Compound  Symmetry  System  Method  Remark  Result  expt.
ScMnCo2C  P2/m  neutral Sc vacancy, 30-atom cell  HISS  -  density of states N(E) averaged over approximately EF ± 0.4 eV 0.242 states/eV per atom; spin polarization ratio near the Fermi energy 23.24 %; net spin magnetic moment per cell 34.52 μ_B; largest local magnetic moment (spin contribution) 3.315 μ_B  -
silver indium telluride (AgInTe₂)  P3m1  (112̄0) surface plane, 6.8 Å thick  PBEsol  -  E_vac − E_VBM 5.14 eV  -
intermetallic Sc₄RuCo  I422  -  N12  -  density of states N(E) averaged over approximately EF ± 0.2 eV 1.111 states/eV per atom  -
CsClF₆  R3̄m  (112̄0) surface plane, 8.6 Å thick  r2SCAN  -  calculated band gap Eg 3.01 eV  -
Mn2AuS4  Fd-3m  neutral Au-on-S antisite, 28-atom cell, from the pure elements  HSE06  doubtful: it includes the strain energy of another functional's geometry  formation enthalpy 1.64 eV  -
Pt2Cu5Zn  Pbam  neutral Zn-on-Pt antisite, 32-atom cell  r2SCAN  -  average nearest-neighbor outward relaxation at the defect site -0.014 Å; maximum displacement of a host atom from its unrelaxed position 0.046 Å  -
ZnBeSi₂P₄  I4̄  -  PBEsol  -  calculated width of the largest electronic gap close to EF 1.161 eV; calculated electronic gap between occupied and empty levels 1.161 eV  -
Ga₆In₆PN₉As₂  P3m1  pair in the far arrangement  PBEsol  -  calculated electronic gap between occupied and empty levels 0.000 eV  -
intermetallic ScAu₅  P6̄2m  -  SG4  -  calculated band gap Eg 0.00 eV  -
YB6  Pm-3m  (110) surface, 11.5 Å film  r²SCAN+SOC  -  density of states N(E) averaged over approximately EF ± 0.2 eV 0.157 states/eV per atom  -
iridium cobalt silicide (IrCo₃Si₂)  Pmc2₁  Co_Ir (q = 0) defect, 24-atom supercell  r2SCAN  -  average nearest-neighbor outward relaxation at the defect site -0.030 Å; maximum displacement of a host atom from its unrelaxed position 0.119 Å  -
intermetallic Zr₄NiSn  P4/mcc  Cd_Sn defect, 1-in-4 replacement  r²SCAN+SOC  -  density of states N(E) averaged over approximately EF ± 0.4 eV 1.164 states/eV per atom  -
AgAlTe2  P-4m2  -  PET-OMat-S+D3(BJ) (machine-learned potential)  -  single-crystal elastic constant C44 18.24 GPa; polycrystalline Poisson's ratio ν (Hill average) 0.370; polycrystalline P-wave velocity 3.536 km s⁻¹; transverse wave speed cT in a polycrystalline solid 1.605 km s⁻¹; Debye temperature from elastic constants 173.3 K  -
ytterbium aluminum germanide (YbAl₂Ge₂)  P3̄m1  Al_Yb (q = 0) defect, 30-atom supercell  r2SCAN  doubtful  density of states N(E) averaged over approximately EF ± 0.4 eV 2.273 states/eV per atom  -
magnesium iron aluminum oxide (MgFeAlO₄)  Imma  -  HSE06  not the ground state  net magnetic moment μ 0.71 μ_B/atom  MgFeAlO4 (spinel, Fd-3m): saturation moment per atom 0.043 μB
hafnium germanide (Hf₃Ge₂)  P4/mbm  Co_Hf defect (4-fold site), 1-in-18 replacement  HSE06  -  ΔE_sub 0.99 eV  -
scandium zirconium gallium nitride (Sc₂ZrGaN)  P4/mmm  -  r2SCAN  -  a 4.354 Å; unit-cell parameter c 4.446 Å  -
intermetallic MgScPt  -  (001) surface slab, thickness ≈ 8 Å, indices referred to the ordered cell, Ti substituted for the outermost Sc  HSE06  -  calculated band gap Eg 0.00 eV  -
ordered SrMg₀.₂₅Zn₀.₇₅  Pmm2  Mg_Sr (q = 0) defect (next to 7 Zn), 32-atom supercell  optPBE-vdW  -  density of states N(E) averaged over approximately EF ± 0.4 eV 0.880 states/eV per atom  -
Cd₂OS  I4̄2d  (110) surface plane, 5.8 Å thick  vdW-DF3-opt1  -  CBM depth below vacuum 4.71 eV  -
TiTa2AlC2  P63/mmc  neutral C vacancy, 48-atom cell, from the pure elements  r²SCAN+SOC  -  formation enthalpy 2.14 eV  -
Pd12CuSb3  P4/mmm  neutral Pd vacancy (site 1 of 5), 32-atom cell, from the pure elements  r2SCAN  -  formation enthalpy 1.31 eV  -
platinum boride (Pt₂B)  Fddd  (010) surface plane, 8.6 Å thick  HSE06  -  workfunction 5.38 eV  -
Cu2ZrS3  P21/m  sheet, 1 layer  HISS  -  calculated band gap Eg 1.93 eV  -